Calculated properties

Within DFT-HSE06, Ru2Pt3 in R-3m (+0.8% biaxial strain in the (0001) plane) is found to have a V/N of 14.5 Å³ per atom.